DFT results

compound, symmetry, system, method, remark, formation energy [eV]
TaPtSe4, #164, "neutral native Pt interstitial, 24 atoms per supercell, pure elements as reference", rev-vdW-DF2, -, 0.89
In3Al3As2Sb4, P3m1, "neutral Al-on-In antisite (site 1 of 3), 48-atom cell, from the pure elements", DFT-r2SCAN, -, -0.10
Nb2SSe3, #187, "neutral S antisite on the Se site (site 1 of 3), 36 atoms per supercell, pure elements as reference", optB88-vdW, doubtful: it includes the strain energy of another functional's geometry, -0.69
wurtzite ZnO, P63mc, "neutral Zn vacancy, 36-atom cell, Zn-rich", MACE-MPA-0+D3(BJ) (machine-learned potential), -, 4.49
SnGeO4, #13, "neutral O monovacancy (next to 2 Ge and 1 Sn), 24 atoms per supercell, pure elements as reference", DFT-r2SCAN, -, 4.18
Pt3ZnO6, #65, "neutral O monovacancy (4-fold site), 30 atoms per supercell, pure elements as reference", SevenNet-l3i5 (machine-learned potential), -, 2.43
In8Se5S3, #6, "neutral S monovacancy (site 3 of 3), 32 atoms per supercell, pure elements as reference", PBE+D3(BJ), -, 2.54
half-Heusler TiCoSb, F-43m, "neutral F interstitial, 24-atom cell, from the pure elements", DFT-PBE, -, 0.71
Ta2TiC3, #139, "neutral Ti monovacancy, 30 atoms per supercell, pure elements as reference", PET-OMat-S (machine-learned potential), -, 5.23
KAlF4, #127, "neutral K monovacancy, 24 atoms per supercell, pure elements as reference", DFT-PBEsol, -, 6.52
GaAlP2, P3m1, "neutral P-on-Al antisite, 36-atom cell, from the pure elements", WC, doubtful: it includes the strain energy of another functional's geometry, 2.83
NaIn2, P6/mmm, "neutral Na vacancy, 36-atom cell, Na-rich", DFT-PBE, doubtful, 0.87
TiNbMoSi6, #3, "neutral Nb antisite on the Ti site, 36 atoms per supercell, pure elements as reference", DFT-PBEsol, -, 0.18
Ti9WGe6, Amm2, "neutral Ti vacancy (site 1 of 4), 32-atom cell, from the pure elements", DFT-r2SCAN, doubtful: it includes the strain energy of another functional's geometry, 2.72
MoPAs, #8, "neutral native Mo interstitial, 36 atoms per supercell, pure elements as reference", DFT-r2SCAN, doubtful: it includes the strain energy of another functional's geometry, 3.65
K3ClI2, C2/m, "neutral O interstitial, under +2.4% of biaxial strain in the (11-20) plane (on the ordered crystal's own axes), 24-atom cell, from the pure elements", DFT-r2SCAN, doubtful: it includes the strain energy of another functional's geometry, 0.73
Li5Sn2, #166, "neutral Li monovacancy (next to 5 Li and 3 Sn), 28-atom host supercell, Sn-rich regime", PBE+D3(BJ), doubtful: it includes the strain energy of another functional's geometry, 0.51
chalcopyrite CuAlS2, I-42d, "neutral Al-on-Cu antisite, 32-atom cell, from the pure elements", DFT-PBEsol, -, 2.59
CdSnTe2, #10, "neutral Cd antisite on the Te site (site 2 of 4), 24 atoms per supercell, pure elements as reference", PET-OMat-S (machine-learned potential), -, 1.32
Zr3HfO8, #38, "neutral Li interstitial, 24 atoms per supercell, pure elements as reference", MACE-MPA-0 (machine-learned potential), -, 0.90
Ga5AlAs6, #146, "neutral As antisite on the Ga site (site 1 of 3), 24 atoms per supercell, pure elements as reference", PBE+D3, doubtful: it includes the strain energy of another functional's geometry, 1.98
MgZnO2, Pmn21, "neutral Mg vacancy, 32-atom cell, from the pure elements", DFT (LDA), doubtful: it includes the strain energy of another functional's geometry, 8.76
GeSi3, #1, "neutral Si monovacancy (site 7 of 9), 24-atom host supercell, Si-rich regime", PET-OMAD-S (machine-learned potential), -, 2.47
HfSiC2, #186, "neutral Si antisite on the C site (next to 1 Hf and 3 Si), (0001) biaxial strain ε = +0.8% (indexed on the ordered crystal's axes), 32 atoms per cell, elemental reference states", DFT-r2SCAN, -, 0.93